Calculated properties

Task: estimate the PET-OMat-S (machine-learned potential) result for Zr2TiAu [P4/mmm, No. 123] (-0.8% (100) biaxial strain) (remark: without LO-TO splitting).
Answer: highest zone-center phonon 248 cm-1

Q: What does HSE12s give for Ti2CuPb [P4/mmm, No. 123] (remark: without LO-TO splitting)?
A: The highest zone-center phonon is 274 cm-1.

Q: What does MACE-MPA-0 (machine-learned potential) give for Sr2CaAl [P4mm, No. 99] (remark: without LO-TO splitting)?
A: The highest zone-center phonon is 184 cm-1.

Q: What does LDA give for L12 TiRh3 (remark: without LO-TO splitting)?
A: The highest zone-center phonon is 232 cm-1.

Task: estimate the r²SCAN result for WCoIrRh [I-4m2, No. 119] (remark: without LO-TO splitting).
Answer: highest zone-center phonon 249 cm-1

Q: What does r²SCAN give for ordered LaRuGe0.5Si0.5 [P4mm, No. 99] (remark: without LO-TO splitting)?
A: The highest zone-center phonon is 338 cm-1.

Task: estimate the r²SCAN result for Li2WOF5 [Cm, No. 8] (remark: without LO-TO splitting).
Answer: highest zone-center phonon 976 cm-1

Task: estimate the PET-MAD-S 1.6 (machine-learned potential) result for Zr2Ti3VO2 [Imm2] (remark: without LO-TO splitting).
Answer: highest zone-center phonon 523 cm-1

Task: estimate the HISS+SOC result for BiTaSe4 [I41/a] (remark: without LO-TO splitting).
Answer: highest zone-center phonon 264 cm-1

Q: What does MACE-MPA-0 (machine-learned potential) give for full-Heusler ZrRu2Sn (remark: without LO-TO splitting)?
A: The highest zone-center phonon is 211 cm-1.

Q: What does PET-OMat-S (machine-learned potential) give for CaAgSn3 [I4mm, No. 107] (using the BaAgSn3 cell parameters) (remark: without LO-TO splitting)?
A: The highest zone-center phonon is 150 cm-1.

Q: What does GGA-PBEsol give for SnGe9Si2 [P3m1, No. 156] (remark: without LO-TO splitting)?
A: The highest zone-center phonon is 375 cm-1.